cleavage of hydrogen from surface-bound HN(CH$_{3}$)$_{2}$, with N(CH$_{3}$)$_{2}$ and H both staying adsorbed, on C54-TiSi$_{2}$(111) terminated by silicon was studied in rev-vdW-DF2, where its nitrogen-hydrogen distance in the activated complex (bond being broken) equals 1.52 angstrom, its transition-state imaginary-mode wavenumber with immobile slab atoms, sign dropped equals 1240 cm⁻¹, its net Bader charge of the adsorbate at the transition state equals -0.60 e and its ZPE difference between transition state and initial state equals -0.23 eV.
The intrinsic stacking fault on (111) in ZnTe (F-43m) (under 2% compressive biaxial strain in the plane, repeated every 50 Å) was studied in HSE06 on r²SCAN geometries (remark: not checked against measurements; a shift away from the gap comes only from the repetition), where its calculated band gap reduction equals 0.004 eV, its valence-band offset relative to the perfect crystal (positive when the edge is higher) equals 0.009 eV and its conduction band minimum relative to that of the pristine bulk equals 0.005 eV.
Within optB88-vdW//PBE0-D3(BJ), the gas-phase reaction Al(CH2CHCH2)(C2H5)2 → AlH(CH2CHCH2)(C2H5) + C2H4 (remark: the same calculation in ωB97M-V missed its lab check) is found to have a molar enthalpy of reaction at 298 K of 109.2 kJ mol⁻¹.
a Ru vacancy in a stack of amorphous SiO2 between Ru(0001) electrodes with 1.1 more O per nm² (in the electrode's outer plane at interface 1, at a site bonded to 1 O + 9 Ru, 10.5×10¹³ per cm²) was studied in r²SCAN (remark: one site in one model; only its sign was checked against measurements), where its ΔΦ$_{e}$, positive for increasing effective work function equals -0.04 eV.
a freestanding (111)-oriented film of cubic ZrO$_{2}$ (P-43m, 5 cation layers thick) (with 2 × (O replaced by 2 F) on each face per 45 Å² cell) was studied in r²SCAN on r²SCAN+rVV10 geometries (remark: not checked against measurements; the film left that phase as it relaxed, and what it became depends on the search; the bare film was held to its symmetry), where its reaction energy ΔE$_{r}$ of the pristine film with HF, releasing H$_{2}$O, per O replaced by 2 F (negative if favourable) equals -2.314 eV.
Within HISS + one-dimensional multiphonon theory with HSE06 coupling, an interstitial H atom ($\mathrm{H_{i}}$) in alpha-quartz SiO$_{2}$ (net spin 0 μB at charge +1 and 1 μB at charge 0) (remark: one charge is never the lowest (negative U); one vibration describes it poorly; from an extrapolated curve; other routes probably dominate; such values missed their lab check badly, and real capture can be far faster) is found to have a σ$_{n}$(T = 300 K) for direct multiphonon capture of an electron at a defect of charge +1 of 2.4e-17 cm².
adsorbed BBB on the Si-terminated (011) facet of IrSi (axes chosen so that b < a < c) was studied in optB88-vdW//rev-vdW-DF2 (remark: the same calculation in rev-vdW-DF2 missed its lab check), where its ΔE$_{form}$ (ref. BH$_{3}$(g) and H$_{2}$(g)) equals -1.25 eV.
Within r²SCAN, ZnO (hexagonal, P63mc) with 6.25% H occupancy on the O site (2.6×10²¹ cm⁻³) (periodic array of neutral dopants, at the undoped r2SCAN lattice, site symmetry 3m) (remark: the same calculation in HSE06 missed its lab check; another form is close in energy, and other methods may prefer it) is found to have a SOC-induced change in the optical effective mass (undoped host, rigid-band approximation, same electron concentration) of 0.0 %.
gaseous IrH(CO)4 was studied in ωB97M-V//PBE0-D3(BJ), where its spin multiplicity of the ground state equals 1.
An In atom (neighbours O at 1.98, 2.10, 2.10, 2.28 and 2.56 Å; nearest metal Ga at 3.08 Å; 2.72 Å from the defect) at an O vacancy holding one H (charge 0; as H on metal; the missing O was bonded to 3 In and 1 Ga; nearest metals In at 2.2 Å, Ga at 2.5 Å, In at 2.7 Å, In at 2.9 Å and Zn at 3.4 Å) in amorphous In-Ga-Zn-O (In:Ga:Zn = 5:1:6) was studied in HSE06 on r²SCAN geometries (remark: not checked against measurements; a learned potential made the glass; it may ionize in a larger cell; this method's Ga and In couplings were 30 to 70% too small in two measured radicals; the isotropic part lacks core polarization; this form is never the stable one in HSE06), where its A$_{iso}$(¹¹⁵In) equals 80.5 MHz, its principal hyperfine parameter A$_{ii}$ of ¹¹⁵In (smallest in magnitude) equals 78.8 MHz, its A$_{mid}$(¹¹⁵In) (hyperfine principal value of intermediate magnitude) equals 79.5 MHz and its largest-magnitude principal value of the ¹¹⁵In hyperfine tensor equals 83.1 MHz.
A Ga atom occupying a Hf lattice site (GaHf) in ZrHfO$_{4}$ (#7) (polar orthorhombic phase, Hf and Zr in alternate (001) planes, charge -1, atom: Hf with 7 O at 2.03 to 2.28 Å, 3.7 Å from the defect) was studied in PBEsol ΔSCF on r²SCAN geometries (remark: such values missed their lab check, which had only other elements; the frozen core may make Hf's shifts 10 to 20% too large), where its Hf 4f core-level binding energy shift from the defect-free crystal equals -0.33 eV.
a single Pd atom adsorbed on a suspended h-BN monolayer was studied in r²SCAN+rVV10 + SOC (remark: the conduction band edge is a weakly bound state; its spin or shape changed in this method; such values missed their lab check), where its donor ionization energy (0/+) equals 5.29 eV and its (-/0) CTL below the CBM equals 0.82 eV.